DFT results

At the HSE06 level, O interstitial defect in the vicinity of the orthorhombic Hf$_{0.5}$Zr$_{0.5}$O$_{2}$(100)/a-SiO$_{2}$ interface (distance to interface 1 = 4.4 Å, in a-SiO$_{2}$, CN(Si) = 2 at q = 0, CN(Si) = 2 at q = -2) (remark: one site in one model; the defect moves or rebonds away from this site; this method missed its lab check) shows an E(0/-1) − E$_{v}$, orthorhombic Hf$_{0.5}$Zr$_{0.5}$O$_{2}$ of 3.03 eV, a (0/-1) CTL below the CBM of orthorhombic Hf$_{0.5}$Zr$_{0.5}$O$_{2}$ of 2.54 eV, a trap energy E$_{T}$ − E$_{V}$ for the 0/-1 transition, with respect to the a-SiO$_{2}$ valence band of 3.62 eV and an E$_{CBM}$(a-SiO$_{2}$) − ε(0/-1) of 3.85 eV.
At the TASK level, H interstitial defect in the vicinity of the orthorhombic Hf$_{0.5}$Zr$_{0.5}$O$_{2}$(100)/a-Al$_{2}$O$_{3}$ interface (d = 2.1 Å from interface 2 into a-Al$_{2}$O$_{3}$, bonding: 1 O (q = +1), 1 Al (q = -1)) (remark: one site in one model; the same calculation in HSE06 missed its lab check) shows an E(+1/-1) − E$_{v}$, orthorhombic Hf$_{0.5}$Zr$_{0.5}$O$_{2}$ of 3.39 eV.